DFT results

Ca₅Si₃ in No. 140, DFT-r2SCAN optimised crystal structure by r2SCAN + Boltzmann transport with a constant relaxation time (remark: this method missed its lab check on Hall coefficients for a constant mean free path; the structure isn't fully relaxed; the mean Hall coefficient's sign depends on the scattering that is assumed) => low-field ordinary Hall constant at 295 K for a field applied along the a direction (positive if hole-like) -143 ×10⁻¹⁰ m³/C, ordinary weak-field Hall coefficient at 295 K with the field along the c axis (negative for electron-like carriers) -209 ×10⁻¹⁰ m³/C, ordinary Hall effect (OHE) coefficient averaged over orientations at 295 K (weak field, negative for electrons) -165 ×10⁻¹⁰ m³/C
corundum (Al₂O₃), oxygen-site nitrogen (N_O), spin-1/2 center with charge 0 and roughly C2 symmetry by DD-PBE0 on HSE06 geometries => sum of Al atomic spin populations 0.03 electrons, sum of N atomic spin populations 0.83 electrons, sum of O atomic spin populations 0.14 electrons